- N (Immm), at 6 GPa: rev-vdW-DF2 (remark: doubtful) harmonic average of the effective mass of holes over crystal directions 3.034 m_0
- Li2BaSiO4 (barium lithium orthosilicate) (#121), +2% (100) biaxial strain, out-of-plane dimension fixed: G0W0+BSE R at 589 nm 7.936 %, index of refraction n for 589 nm light 1.784